NaNO2 (Imm2), (100) surface, 8.9 Å film by PBE+D2 (remark: doubtful: it includes the strain energy of another functional's geometry) → surface energy per unit area 0.31 J m-2
MoAlB MAB phase, (0 0 1) surface plane, 7.7 Å thick film by MACE-MPA-0 (machine-learned potential) → surface energy per unit area 2.67 J m-2
orthorhombic CuAl4 (Immm), (0 0 1) surface plane, 21.1 Å thick film by RPBE+D3 (remark: doubtful: it includes the strain energy of another functional's geometry) → surface energy per unit area 1.17 J m-2
nickeline (nickel monoarsenide) (P6_3/mmc), (11-20) surface plane, 7.2 Å thick film by GGA-PBE (remark: doubtful: it includes the strain energy of another functional's geometry) → surface energy per unit area 0.88 J m-2
zinc-blende magnesium selenide, (1 1 0) surface plane, 8.4 Å thick film by PBE+D3(BJ)+SOC (remark: doubtful: it includes the strain energy of another functional's geometry) → surface energy per unit area 0.63 J m-2
trigonal ordered AlP0.25As0.5Sb0.25 (P3m1), (11-20) surface plane, 10.2 Å thick film by r2SCAN+D3(BJ) (remark: doubtful: it includes the strain energy of another functional's geometry) → surface energy per unit area 0.79 J m-2
hexagonal MgFeB4 (P6/mmm), (11-20) surface plane, 6.0 Å thick film by SevenNet-l3i5 (machine-learned potential) → surface energy per unit area 1.57 J m-2
fcc iridium (Fm-3m), (0 0 1) surface plane, 11.5 Å thick film by GGA-PBE (remark: doubtful: it includes the strain energy of another functional's geometry) → surface energy per unit area 2.89 J m-2
orthorhombic Ir5CoAl6 (Cmmm), (0 1 0) surface plane, 12.7 Å thick film by PET-OMat-S (machine-learned potential) → surface energy per unit area 1.76 J m-2
hexagonal NiCu (P-6m2), (11-20) surface plane, 4.9 Å thick film by EAM (force field) → surface energy per unit area 1.83 J m-2
AuCuSb2 (P-3m1), (10-10) surface, 3.7 Å film by GGA-PBEsol → surface energy per unit area 0.42 J m-2
CrB-type CaSi (Cmcm), (001) surface, 11.7 Å film by GGA-PBEsol (remark: doubtful: it includes the strain energy of another functional's geometry) → surface energy per unit area 0.91 J m-2